We ran SevenNet-l3i5 (machine-learned potential) on Ti2CAs (space group P63/mmc) (remark: doubtful: it relaxed to a cell whose proportions differ from the given one's by over 8%) and found that its polycrystalline shear modulus in the Voigt-Reuss-Hill approximation is 70.20 GPa, its Young's modulus E in the Hill approximation is 179.7 GPa, its elastic tensor component C11 is 213.7 GPa, its elastic tensor component C12 is 71.93 GPa, its elastic tensor component C13 is 107.2 GPa and its elastic tensor component C33 is 233.1 GPa.
We ran PET-OMat-S+D3(BJ) (machine-learned potential) on NaScS2 (space group P-3m1) and found that its polycrystalline shear modulus in the Voigt-Reuss-Hill approximation is 35.16 GPa, its Young's modulus E in the Hill approximation is 87.44 GPa, its elastic tensor component C11 is 116.8 GPa, its elastic tensor component C12 is 37.85 GPa, its elastic tensor component C13 is 24.55 GPa and its elastic tensor component C33 is 106.2 GPa.
We ran MACE-MPA-0 (machine-learned potential) on anti-K2NiF4-type Sr₄Sb₂O and found that its polycrystalline shear modulus in the Voigt-Reuss-Hill approximation is 26.60 GPa, its Young's modulus E in the Hill approximation is 65.65 GPa, its elastic tensor component C11 is 81.10 GPa, its elastic tensor component C12 is 19.91 GPa, its elastic tensor component C13 is 22.48 GPa and its elastic tensor component C33 is 78.49 GPa.
We ran PET-OMat-S (machine-learned potential) on cubic Mg₃PCl₃ (space group Pm-3m) and found that its polycrystalline shear modulus in the Voigt-Reuss-Hill approximation is 35.85 GPa, its Young's modulus E in the Hill approximation is 88.13 GPa, its elastic tensor component C11 is 104.2 GPa, its elastic tensor component C12 is 29.24 GPa, its elastic tensor component C44 is 34.80 GPa and its ν_VRH is 0.229.
When MoSi2-type FeAl₂ (space group I4/mmm) is calculated with PET-OMAD-S (machine-learned potential), the polycrystalline shear modulus in the Voigt-Reuss-Hill approximation is 94.25 GPa, the Young's modulus E in the Hill approximation is 233.1 GPa, the elastic tensor component C11 is 227.2 GPa, the elastic tensor component C12 is 122.6 GPa, the elastic tensor component C13 is 106.2 GPa and the elastic tensor component C33 is 206.4 GPa.
We ran PET-MAD-S 1.6 (machine-learned potential) on Ca2Au2Ag2Si3Ge (space group C2) and found that its polycrystalline shear modulus in the Voigt-Reuss-Hill approximation is 38.28 GPa, its Young's modulus E in the Hill approximation is 99.92 GPa, its ω_max(Γ) of the simulation cell is 428.5 1/cm, its CaAuAgGe₂–CaAuAgSi₂ mixing energy (I-4m2 endmembers as reference) is 0.132 meV/atom, its ν_VRH is 0.305 and its polycrystalline longitudinal sound velocity is 4.325 km/s.
We ran PET-MAD-S 1.6 (machine-learned potential) on monoclinic Sr₂Mg₂Zn₃AgSi₄ (space group Cm) and found that its polycrystalline shear modulus in the Voigt-Reuss-Hill approximation is 35.21 GPa, its Young's modulus E in the Hill approximation is 88.18 GPa, its ω_max(Γ) of the simulation cell is 324.5 1/cm, its SrMgAg₂Si₂–SrMgZn₂Si₂ mixing energy (P-3m1 endmembers as reference) is -5.764 meV/atom, its ν_VRH is 0.252 and its polycrystalline longitudinal sound velocity is 4.940 km/s.
When orthorhombic Cs₂Li₂HfSe₄ (space group C222) is calculated with PET-MAD-S 1.6 (machine-learned potential), the polycrystalline shear modulus in the Voigt-Reuss-Hill approximation is 10.64 GPa, the Young's modulus E in the Hill approximation is 26.60 GPa, the ν_VRH is 0.250, the polycrystalline longitudinal sound velocity is 2.664 km/s, the transverse wave speed cT in a polycrystalline solid is 1.538 km/s and the Debye temperature ΘD from the average sound velocity is 160.5 K.